Crystal	Symmetry	Case	Functional	Remark	Result
tetragonal W2SO5	P4mm	-	r²SCAN	-	volume per atom 18.0 A^3/atom
monoclinic ordered SrTe0.4S0.4Se0.2	C2/m	-	r²SCAN	-	formation enthalpy -2.25 eV per atom
Ti6PdAg	Pm-3	-	GGA-PBEsol	-	formation enthalpy -0.21 eV per atom
rhombohedral MgCaAsI	R-3m	-	HSE06+D3	-	volume per atom 29.6 A^3/atom
V4SiS8	F-43m	on the lattice of V4SiSe8	PET-OMat-S (machine-learned potential)	-	lowest Γ-point phonon frequency excluding acoustic modes (imaginary reported as negative) 85.13 cm⁻¹
monoclinic ordered CuAlSe0.5S0.5Te	C2	ε_[010] = +1.5%, uniaxial	r²SCAN	-	volume per atom 23.6 A^3/atom
hexagonal TaTi5	P-62m	-	RPA@r2SCAN	doubtful: it includes the strain energy of another functional's geometry	formation enthalpy 0.07 eV per atom
CdInAsS	R3m	-1.5% uniaxial strain along [0001]	r2SCAN+D4	-	calculated minimum direct band gap 0.591 eV
monoclinic Sn3Pb3SeS5	Cm	-	rVV10	-	formation enthalpy -0.57 eV per atom
cubic InAu2Y	Fm-3m	constrained to the ZrAu2In lattice	vdW-DF2	-	lowest Γ-point phonon frequency excluding acoustic modes (imaginary reported as negative) 78.86 cm⁻¹
trigonal Bi2Ni2LaMg	P-3m1	-	GGA-PBEsol	without LO-TO splitting	highest-frequency Γ mode without LO–TO splitting 229 cm⁻¹
NbPt2Al3	P4/mmm	-	r2SCAN+SOC	-	volume per atom 15.1 A^3/atom